{"formula": "gallium nitride", "sg": "P6₃mc", "case": "Sb_Ga at the (11-20) prismatic stacking fault, with a shift of 1/2[1-101], charge 0", "xc": "PBEsol on r2SCAN geometries", "remark": "not checked against measurements", "segregation energy at the site closest to the fault plane (negative = bound) [eV]": -1.484}
{"formula": "ruthenium", "sg": "P6₃/mmc", "case": "Cu substituting for Ru at the (10-11) coherent twin boundary", "xc": "DFT-r2SCAN", "remark": "not checked against measurements", "segregation energy at the smaller site in the fault plane (negative = bound) [eV]": -0.404}
{"formula": "silicon carbide", "sg": "P6₃mc", "case": "Ge_Si at a single Shockley stacking fault (1SSF) of type (4,2) on (0001), 6H polytype, Zhdanov numbers counted towards the Si face, charge 0", "xc": "HSE06 on r2SCAN geometries", "remark": "not checked against measurements", "segregation energy at the site closest to the fault plane (negative = bound) [eV]": 0.020, "ΔE_seg (most favorable site near the fault, negative = segregation favored) [eV]": 0.000}
{"formula": "Cu", "sg": "Fm-3m", "case": "Ca on Cu's site at the top of the slip by 1/6[11-2] on (111)", "xc": "PBEsol on r2SCAN geometries", "remark": "not checked against measurements", "segregation energy at the site closest to the fault plane (negative = bound) [eV]": -0.200}